Calculations on AgAuPt2Sc4 (11-20) (R-3m) (7.0 Å thick film) with HSE yield a work function φ of 3.62 eV. With r²SCAN, we obtain for ZnMoZrHf (110) (F-43m) (7.0 Å thick film) a work function φ of 4.32 eV. With vdW-DF-cx, we obtain for the (10-10) surface of La6IrSn2 (P-62m) (22.0 Å film) a work function φ of 1.77 eV. Calculations on Pt4V (110) (I4/m) (8.7 Å thick film) with GGA-PBEsol yield a work function φ of 5.12 eV. Calculations on PtZrSi2 (001) (Cmcm) (9.8 Å thick film) with GGA-PBEsol yield a work function φ of 4.48 eV. Calculations on neutral antisite rhenium on the zirconium sublattice (Re_Zr) in a sheet of ReZrS4 (36-atom simulation cell) with rev-vdW-DF2 yield a work function φ of 5.70 eV. With GGA-PBEsol, we obtain for AuSb (010) (Pnma) (7.6 Å thick film) a work function φ of 4.53 eV. Calculations on MgCa2Ba (110) (P4/mmm) (11.1 Å thick film) with WC yield a work function φ of 2.61 eV. With HSE, we obtain for V2Ta2CN3 (11-20) (P3m1) (6.2 Å thick film) a work function φ of 4.12 eV. With HSEsol, we obtain for GaPt2Zr2Sb (110) (I-42d) (6.6 Å thick film) a work function φ of 4.02 eV. With DFT-LDA, we obtain for ZnCuOS (11-20) (P3m1) (6.6 Å thick film) a work function φ of 5.98 eV. Calculations on a (110) film of Pd8ZnIn2 (about 12 Å thick (on the ordered crystal's own axes), with Cd for the outermost In) with GGA-PBEsol yield a work function φ of 4.67 eV. Calculations on ZnAu2Ni (110) (P4mm) (4.0 Å thick film) with SG4 yield a work function φ of 4.81 eV. With TM, we obtain for the (110) surface of HfZrGa2 (I41md) (4.1 Å film) (remark: doubtful) a work function φ of 4.52 eV. With BEEF-vdW, we obtain for a (10-10) thin film of EuMg2 (thickness ≈ 11 Å) a work function φ of 3.16 eV. With MS-B86bl, we obtain for SnCu8 (110) (I4/mmm) (11.0 Å thick film) a work function φ of 4.37 eV. Calculations on AuNb5 (100) (Cmmm) (9.2 Å thick film) with GGA-PBEsol yield a work function φ of 4.57 eV. Calculations on the (010) surface of GeSi3C3Sn (Amm2) (17.2 Å film) with optPBE-vdW yield a work function φ of 5.01 eV. Calculations on Ga3ZnY4 (100) (Imm2) (7.9 Å thick film) with BEEF-vdW yield a work function φ of 3.31 eV. Calculations on CoZrSi (010) (Pnma) (7.6 Å thick film) with DFT-LDA yield a work function φ of 4.45 eV. With DFT-LDA, we obtain for ordered CdSe0.5Te0.5 (100) (P4/nmm) (6.2 Å thick film) a work function φ of 5.18 eV. Calculations on GaCu2Hf2 (101) (P4/mbm) (13.2 Å thick film) with AM05 yield a work function φ of 3.23 eV. With MS-B86bl, we obtain for the (100) surface of YFe4Si2 (P42/mnm) (7.0 Å film) a work function φ of 4.44 eV. Calculations on PdK2S2 (100) (Immm) (9.0 Å thick film) with GGA-PBEsol (remark: doubtful) yield a work function φ of 2.82 eV. Calculations on AlK2F6 (10-10) (P-3m1) (9.7 Å thick film) with HISS yield a work function φ of 9.30 eV. Calculations on a sheet of TiSn3S2Se6 with GGA-PBEsol yield a work function φ of 5.85 eV. Calculations on a (10-10) thin film of AlZn2Pd6La3 (around 10 Å in thickness, indices relative to the ordered structure's axes) with r²SCAN yield a work function φ of 3.52 eV. With r²SCAN, we obtain for Al9Nb2Ta (100) (C2/m) (4.3 Å thick film) a work function φ of 4.24 eV. With GGA-PBEsol, we obtain for the (001) surface of Ti4W (P21/m) (20.7 Å film) a work function φ of 3.49 eV. With r2SCAN+SOC, we obtain for NbZr2 (100) (P4/nmm) (8.3 Å thick film) a work function φ of 3.24 eV. With HISS+SOC, we obtain for a (110) thin film of AlZnAuSc (thickness ≈ 9 Å, Hg substituted for the outermost Zn) a work function φ of 4.28 eV. Calculations on a (001) thin film of Cu4Au5 (thickness ≈ 7 Å, Ag substituted for the outermost Au) with HSE yield a work function φ of 4.08 eV.